Calculated properties

BaCO3 [R3m] by r2SCAN (remark: signs depend on the cell's orientation) => Pockels tensor component r22 -2.80 pm/V, Pockels tensor component r33 2.18 pm/V, Pockels tensor component r13 -0.80 pm/V, Pockels tensor component r51 -0.47 pm/V
PrBi2O4Cl [P4/mmm], holes by r²SCAN + spin-orbit coupling => max. power factor/τ (T = 300 K) 14 ×10¹⁰ W/(m K² s), max. power factor/τ (T = 600 K) 37 ×10¹⁰ W/(m K² s), max. power factor/τ (T = 900 K) 51 ×10¹⁰ W/(m K² s)
CsAgF3 [I4/mcm], at 300 K by r2SCAN => cutoff frequency for 50% of the phonon heat transport in 100 nm grains 61 cm-1, cutoff frequency for 90% of the phonon heat transport in 100 nm grains 293 cm-1
Al2O7Si2 [C2/m], holes in the valence band by HSE06 + spin-orbit coupling => max. power factor/τ (T = 300 K) 24 ×10¹⁰ W/(m K² s), max. power factor/τ (T = 600 K) 31 ×10¹⁰ W/(m K² s), max. power factor/τ (T = 900 K) 33 ×10¹⁰ W/(m K² s)
Cu3NbTe2Se2 [Cmm2], at 600 K by r²SCAN+rVV10 => heat-carrier mean free path (median) 41 nm, median group velocity of heat-carrying phonons 1.9 km s⁻¹, median relaxation time of heat-carrying phonons 19 ps
AgInSnTe4 [I-4] by HSE06 => clamped-ion dielectric permittivity ε(∞) 9.59, RI 3.10, birefringence 0.036, R (below E_g) 0.262, electronic polarizability 42.2 Å³ per formula unit
Al3AsSe3 [Cm] by r²SCAN+rVV10 => averaged Al self-IFC 171 N/m, averaged As self-IFC 186 N/m, averaged Se self-IFC 134 N/m
Ag2AlAuF6 [C2/m] by r2SCAN => highest polar LO phonon frequency 667 cm-1
BN [P-6m2] by r²SCAN+rVV10 => 1D u_rms(B) at 0 K 0.052 Å, 1D u_rms(N) at 0 K 0.052 Å
AgCuGaInTe4 [I-4] by r²SCAN+rVV10 and r²SCAN => average electronic permittivity ε_el 10.88
ordered Mg0.5Hg0.5Se [P3m1] by r²SCAN+rVV10 => largest phonon frequency in the Brillouin zone 308 cm-1, frequency of the highest longitudinal optical (LO) mode at the Γ point 308 cm-1, average phonon wavenumber 145 cm-1, Debye temperature from the mean phonon frequency 278 K, largest gap in the phonon spectrum 81 cm-1, ZPVE 26.9 meV atom⁻¹
low-temperature NaO6Si2Ti pyroxene, at 600 K by r²SCAN+U => phonon frequency at which cumulative κ_lat reaches 50% of the total 89 cm-1, phonon frequency at which cumulative κ_lat reaches 90% of the total 511 cm-1
F4NiRb2 [I4/mmm] by r²SCAN+U and HSE06 => clamped-ion dielectric permittivity ε(∞) 2.20, ε_ion 3.34, RI 1.48, birefringence 0.013, R (below E_g) 0.038, electronic polarizability 7.83 Å³ per formula unit
Al2O7SiSr2 [P21], at 300 K by r2SCAN => phonon frequency at which cumulative κ_lat reaches 50% of the total 57 cm-1, phonon frequency at which cumulative κ_lat reaches 90% of the total 252 cm-1
Cl6K2Sn [P21/c] by r²SCAN+rVV10 and r²SCAN => electron Fröhlich coupling constant 3.61, electron polaron binding energy 89 meV, effective mass of the electron polaron 1.5 mₑ, effective LO phonon energy ħω_LO 23 meV
In3NiPt2Sc3 [P-62m] by PBEsol + spin-orbit coupling => intrinsic resistivity at 300 K 46.0 μΩ cm